| Crystal | System | Functional | Remark | Molecular layer thickness, taken as the vertical distance from the uncoated surface's top atom to the layer's top atom, H not counted [Å] |
|---|---|---|---|---|
| clean Au(111) | ordered monolayer of the alcohol C10H5F17O (R-OH → RO* + ½ H2, R = 1H,1H,2H,2H-perfluorodecyl), 2.75 molecules per nm², 1 per cell | rev-vdW-DF2 | this kind of calculation missed its lab check; without the herringbone reconstruction | 11.7 |